Calculated properties

Rb<sub>22</sub>Zn<sub>5</sub>As<sub>10</sub>O [P-1] | r2SCAN+rVV10 | bulk modulus: 15 GPa
Re<sub>2</sub>PtN [P-6m2] | r2SCAN | bulk modulus: 368 GPa
AgIn<sub>3</sub>As<sub>2</sub>Te<sub>2</sub> [P-4m2] | r2SCAN+rVV10 | bulk modulus: 51 GPa
Sr<sub>2</sub>Ag<sub>2</sub>SeSF<sub>2</sub> [P4/nmm] | r2SCAN+rVV10 | bulk modulus: 65 GPa